Computed values

Calculations on an O–C defect pair (O_{i}–C_{Si}) in β-Si3N4 (charge -2, atom: N with 1 C at 1.43 Å and 2 Si at 1.77 to 1.79 Å, 1.4 Å from the defect) with PBEsol ΔSCF on r2SCAN geometries (remark: such values missed their lab check) yield a core-level N 1s binding-energy shift (relative to the same site in the perfect crystal) of -0.16 eV and a core-level N 1s binding-energy shift (relative to the mean over N's sites in the perfect crystal) of -0.06 eV. Calculations on MoOF3⁻(g) → MoF3⁻(g) + O(g) with ωB97M-V//ωB97X-D3(BJ) (remark: not checked against measurements; a ground state's spin is unsure) yield a dissociation energy at 0 K of 6.99 eV. With transition-state theory on rev-vdW-DF2//r2SCAN+rVV10 (no better than guessing on published processes), we obtain for the initial uptake of tetrakis(dimethylamido)molybdenum with no inhibitor on bare TiN(100) versus amorphous SiO2 with 4.1 OH per nm² (precursor supplied at 10 Pa) (remark: this method missed its lab check on sticking probabilities; first steps on ideal surfaces, not a film's selectivity; one patch of a glass that a learned potential made; the slab has a lower form; this approach missed its lab check on selectivity; uptake on SiO2 may be too high; uptake on TiN(100) may be too high) a log10 of the uptake rate on TiN(100) over that on SiO2 (150 °C) of 0.0, a log10 of the uptake rate on TiN(100) over that on SiO2 (250 °C) of 0.0 and a log10 of the uptake rate on TiN(100) over that on SiO2 (350 °C) of 0.0. With r2SCAN+rVV10, we obtain for Ti-doped monoclinic Hf0.5Zr0.5O2 (P21/c) with 6.25% of cation sites substituted (-2% biaxial strain relative to the polar phase's (111) plane, lowest-energy orientation for this phase, one Hf15Zr15Ti2O64 SQS cell) (remark: the monoclinic phase is strongly distorted) a volume per cation site of 34.22 Å³ and a mean in-plane stress (positive if tensile) of -3.3 GPa. Calculations on Co6 cluster on Rh(111) (most stable cluster geometry obtained, surface reaction not included) with r2SCAN+rVV10 (remark: this method missed its lab check; the slab's magnetism may be an artefact) yield a binding energy per atom against isolated adatoms (positive if bound) of 0.52 eV, an energy to detach one atom as an isolated adatom of 0.82 eV, a binding energy per atom against free atoms (positive if bound) of 4.34 eV, an energy to split into adsorbed clusters of 4 and 2 atoms of 1.31 eV and an energy to split into adsorbed clusters of 3 and 3 atoms of 1.12 eV. Calculations on slip by 1/3[1-100] on the (0001) plane in hexagonal Si (space group P63/mmc) (slip between the closely spaced atomic planes (glide set)) with r²SCAN (remark: not checked against measurements) yield a unstable stacking fault energy (relaxed only along the normal) of 1900 mJ/m², a fraction of the slip at the energy's maximum (relaxed only along the normal) of 0.5, a greatest restoring stress (relaxed only along the normal) of 28.79 GPa and a fault energy after the whole slip (relaxed only along the normal) of -45.2 mJ/m². Calculations on a Sb substitutional on Ge in cristobalite-like GeSe2 (space group I-42d) with HSE (remark: a charge may not be stable; the host's gap may be too narrow; this method missed its lab check) yield a transition level above valence band (+1/0) of 1.22 eV, a transition level below conduction band (+1/0) of 1.26 eV, a transition level above valence band (0/-1) of 1.22 eV and a transition level below conduction band (0/-1) of 1.25 eV. With transition-state theory on rev-vdW-DF2//r2SCAN+rVV10, we obtain for the reaction Si3H8(g) → SiH(SiH3)2* + H* (dissociative adsorption; SiH(SiH3)2 goes to the Ge atom and H to the Si atom) at neighbouring atoms of two dimers in one row (bare Si and bare Ge) on clean Si(001) 2×1 (slab model with a 2.36 nm² lateral cell) (remark: r2SCAN+rVV10 missed its lab check on barriers; a state with two lone dangling bonds may have a lower, spin-polarized form) a log10 of the rate constant of crossing the barrier in s⁻¹ (from the adsorbed state, 800 °C) of 10.3 and a log10 of the rate constant of crossing the barrier in s⁻¹ (from the adsorbed state, 1000 °C) of 10.6. Calculations on H_i in amorphous InGaZnO4 with a low mass density of 4.75 g/cm³ (168-atom cell, configuration 8) with DD-PBE0 + transition-state theory with r2SCAN prefactors (remark: a learned potential made the glass; the activation energy is too high, to judge by measurements) yield a log10 of the defect's diffusivity in cm²/s (at 100 °C, Fermi level at the conduction band minimum, with trapping at charge -1) of -31.9, a log10 of the defect's diffusivity in cm²/s (at 200 °C, Fermi level at the conduction band minimum, with trapping at charge -1) of -25.6, a log10 of the defect's diffusivity in cm²/s (at 300 °C, Fermi level at the conduction band minimum, with trapping at charge -1) of -21.5 and a log10 of the defect's diffusivity in cm²/s (at 400 °C, Fermi level at the conduction band minimum, with trapping at charge -1) of -18.6. Calculations on an O atom (bonded to 3 In and 1 Zn; 2.55 Å from the defect) at interstitial H (charge -1; as H on metal; nearest metals In at 2.0 Å, In at 2.0 Å, In at 2.5 Å, In at 3.0 Å and Zn at 3.1 Å) in amorphous In-Ga-Zn oxide (In:Ga:Zn = 10:1:1) with LAK on r2SCAN geometries (remark: such values missed their lab check; a learned potential made the glass; usually not the lowest form at this charge) yield a quadrupole coupling C_Q of ¹⁷O of -1.95 MHz. Calculations on an isolated pair of neutral He and Bi atoms (lowest electronic state found, spin-unrestricted) with scalar-relativistic r2SCAN yield a net number of unpaired spins (0.1 Å apart) of 1, a net number of unpaired spins (0.125 Å apart) of 1, a net number of unpaired spins (0.15 Å apart) of 1, a net number of unpaired spins (0.2 Å apart) of 1, a net number of unpaired spins (0.25 Å apart) of 1 and a net number of unpaired spins (0.3 Å apart) of 1. With r2SCAN+rVV10//rev-vdW-DF2, we obtain for CoSi(100) slab with Co/Si termination carrying adsorbed Co(CH3CH(CH3)NC(CH3)NC(CH3)CH3) (remark: the same calculation in rev-vdW-DF2 missed its lab check; the energy of spin polarization is rev-vdW-DF2's; the slab's lower magnetic state isn't used) a formation energy (against Co(s), CH4(g), NH3(g) and H2(g)) of 6.77 eV.